Simulation summary

When Y3Au3Ag3AlGa2 (Imm2) is calculated with TM (remark: doubtful: it includes the strain energy of another functional's geometry), the excess enthalpy over a mechanical mixture of F-43m YAuAgAl and F-43m YAuAgGa is -3.561 meV/atom.

We ran DFT (LDA) on PdCoGe4 (R-3m, #166) (biaxially strained by -3% in the (0001) plane) and found that its density of electronic states g(E) within roughly 0.2 eV on either side of the Fermi level is 0.358 states/eV per atom.